First-principles data

## triclinic PbCuF5 (space group P-1)
r2SCAN+U results
sizes of spin moments (with spin-orbit coupling, Cu): 0.76 μB

## Li3Mn2HfSe6 (space group C2/m)
r2SCAN meta-GGA results
sizes of spin moments (with spin-orbit coupling, Mn): 4.23 μB
net spin moment (with spin-orbit coupling): 9.00 μB per formula unit

## cubic W3Co20B6 (space group Fm-3m)
r2SCAN meta-GGA results
sizes of spin moments (with spin-orbit coupling, W): 0.20 μB
net spin moment (with spin-orbit coupling): 20.07 μB per formula unit

## monoclinic KHgCoCl5 (space group C2/c)
r2SCAN+U+rVV10 results
sizes of spin moments (with spin-orbit coupling, Co): 2.58 μB

## orthorhombic Hf3Zr4Ti (space group Pmm2)
r2SCAN meta-GGA results
sizes of spin moments (with spin-orbit coupling, Ti): 0.41 μB
net spin moment (with spin-orbit coupling): 0.31 μB per formula unit

## orthorhombic PaU2O6 (space group Immm)
r2SCAN+U results
sizes of spin moments (with spin-orbit coupling, U): 1.87 μB

## monoclinic MoICl3 (space group Cc)
r2SCAN+U+rVV10 results
sizes of spin moments (with spin-orbit coupling, Mo): 1.89 μB
sizes of spin moments (with spin-orbit coupling, I): 0.38 μB
net spin moment (with spin-orbit coupling): 2.05 μB per formula unit

## monoclinic GdPtF7 (space group P21/c)
r2SCAN meta-GGA results
sizes of spin moments (with spin-orbit coupling, Gd): 6.81 μB